formula; symmetry; system; method; remark; result
cubic La2FeTiO6; Fm-3m, no. 225; -; r2SCAN meta-GGA; -; "density of states within about 0.2 eV of the Fermi energy 0.237 states/eV per atom; degree of spin polarisation around E_F -99.79 %; largest atomic spin magnetic moment 3.580 μ_B"
orthorhombic TaMnH; Amm2, no. 38; -; DFT-LDA; -; "density of states within about 0.2 eV of the Fermi energy 0.545 states/eV per atom; Fermi velocity averaged over the Fermi surface 4.489 10⁵ m/s; degree of spin polarisation around E_F 11.44 %; largest atomic spin magnetic moment 1.157 μ_B"
orthorhombic NbW; Cmmm, no. 65; -; GGA-PBE; -; density of states within about 0.2 eV of the Fermi energy 0.675 states/eV per atom
hexagonal ThNi5; P6/mmm, no. 191; -; DFT-LDA; -; "density of states within about 0.2 eV of the Fermi energy 1.187 states/eV per atom; degree of spin polarisation around E_F -12.07 %; largest atomic spin magnetic moment 0.156 μ_B"
W7Cr; C2/m; -; GGA-PBE; -; density of states within about 0.2 eV of the Fermi energy 0.524 states/eV per atom
hexagonal Ni4MgGe; P-6m2, no. 187; external pressure of 15 GPa; vdW-DF; -; density of states within about 0.2 eV of the Fermi energy 0.620 states/eV per atom
orthorhombic IrRh; Pmmm, no. 47; uniaxial [001] strain of -1.5%, laterally clamped; optB88-vdW; -; density of states within about 0.2 eV of the Fermi energy 1.116 states/eV per atom
ScNbS3; R-3; -; SCAN; doubtful; density of states within about 0.2 eV of the Fermi energy 0.504 states/eV per atom
Ru3Co5; Pmm2; +1.5% biaxial strain in the (010) plane; DFT-LDA; -; "density of states within about 0.2 eV of the Fermi energy 1.544 states/eV per atom; strain energy per atom 9.996 meV per atom; ⟨σ_∥⟩ (tension positive) 9.508 GPa"
trigonal Ni2Au2In3Sn3; P3m1, no. 156; +1.6% biaxial (10-10) strain at constant perpendicular cell length; GGA-PBEsol; -; "density of states within about 0.2 eV of the Fermi energy 0.354 states/eV per atom; strain energy per atom 6.551 meV per atom; ⟨σ_∥⟩ (tension positive) 3.150 GPa"
Ba2CaOsO6; Fm-3m; at 3 GPa; WC; -; "density of states within about 0.2 eV of the Fermi energy 0.533 states/eV per atom; degree of spin polarisation around E_F 51.45 %; largest atomic spin magnetic moment 0.864 μ_B"
PtCoNi2Ge2Si2; Pm; -; DFT-LDA; -; density of states within about 0.2 eV of the Fermi energy 0.297 states/eV per atom
C40 NbSi2; P6422, no. 181; -; revPBE; -; density of states within about 0.2 eV of the Fermi energy 0.388 states/eV per atom
orthorhombic PbSi3C2Ge2; Cmm2, no. 35; external pressure of 5 GPa; GFN1-xTB (tight binding); -; density of states within about 0.2 eV of the Fermi energy 0.256 states/eV per atom
rock salt InN; -; -; GGA-PBE; doubtful; density of states within about 0.2 eV of the Fermi energy 0.025 states/eV per atom
monoclinic Ni3Cu3Sn2; Pm, no. 6; +3% biaxial strain parallel to (001); GGA-PBE; -; "density of states within about 0.2 eV of the Fermi energy 0.551 states/eV per atom; strain energy per atom 14.19 meV per atom; ⟨σ_∥⟩ (tension positive) 5.540 GPa"
Re3S4Se2; -; sheet; GGA-PBEsol; -; density of states within about 0.2 eV of the Fermi energy 0.410 states/eV per atom
monoclinic HfWTi2Si4; Pm, no. 6; -1.5% biaxial strain parallel to (001); DFT-LDA; -; density of states within about 0.2 eV of the Fermi energy 0.507 states/eV per atom
hexagonal ZrSi; P63/mmc, no. 194; +1.6% biaxial (0001) strain at constant perpendicular cell length; GGA-PBE; doubtful: the k-mesh, or the interpolation on it, may be too coarse; "density of states within about 0.2 eV of the Fermi energy 0.352 states/eV per atom; Fermi velocity averaged over the Fermi surface 4.143 10⁵ m/s"
orthorhombic NbZr3Si4; Pmmm, no. 47; -; GGA-PBE; -; density of states within about 0.2 eV of the Fermi energy 0.522 states/eV per atom
δ-NbN; -; -; WC; -; density of states within about 0.2 eV of the Fermi energy 0.476 states/eV per atom
cubic LiNi; Pm-3m, no. 221; lattice parameters set to LiAu values; GGA-PBE; doubtful; "density of states within about 0.2 eV of the Fermi energy 1.246 states/eV per atom; Fermi velocity averaged over the Fermi surface 2.573 10⁵ m/s; largest atomic spin magnetic moment 0.000 μ_B; degree of spin polarisation around E_F -56.42 %"
tetragonal MoGeSi; I4mm, no. 107; +3% biaxial strain parallel to (001); r2SCAN+rVV10; doubtful; density of states within about 0.2 eV of the Fermi energy 0.084 states/eV per atom
orthorhombic ordered LaAl1.5In0.5; Pmm2, no. 25; -; r2SCAN meta-GGA; -; density of states within about 0.2 eV of the Fermi energy 0.476 states/eV per atom
tetragonal Pb3Si7; I-4m2, no. 119; -; r2SCAN meta-GGA; -; density of states within about 0.2 eV of the Fermi energy 0.321 states/eV per atom
trigonal GaGe2SbTe5; P3m1, no. 156; -; rev-vdW-DF2; -; density of states within about 0.2 eV of the Fermi energy 0.299 states/eV per atom
orthorhombic VTiSi2; Cmmm, no. 65; -1.5% strain applied along the [001] axis; r2SCAN meta-GGA; -; "density of states within about 0.2 eV of the Fermi energy 0.580 states/eV per atom; Fermi velocity averaged over the Fermi surface 3.626 10⁵ m/s; strain energy per atom 2.081 meV per atom; uniaxial normal stress (compression negative) -3.148 GPa"
anatase IrO2; -; -; DFT-LDA; -; density of states within about 0.2 eV of the Fermi energy 0.590 states/eV per atom
rhombohedral ordered W0.5Mo0.5; R-3m, no. 166; -; DFT-LDA; doubtful: the k-mesh, or the interpolation on it, may be too coarse; "density of states within about 0.2 eV of the Fermi energy 0.786 states/eV per atom; Fermi velocity averaged over the Fermi surface 6.807 10⁵ m/s"
epsilon-Ti2N; P42/mnm; -3% uniaxial strain along [100]; r2SCAN+rVV10; -; density of states within about 0.2 eV of the Fermi energy 0.452 states/eV per atom
ReTe2; -; ultrathin sheet, lattice parameters set to WTe2 values; GGA-PBEsol; -; "density of states within about 0.2 eV of the Fermi energy 0.911 states/eV per atom; degree of spin polarisation around E_F 46.55 %; largest atomic spin magnetic moment 0.705 μ_B"
tetragonal Ca2TiNbO6; P4/mmm, no. 123; -; GGA-PBE; -; density of states within about 0.2 eV of the Fermi energy 0.201 states/eV per atom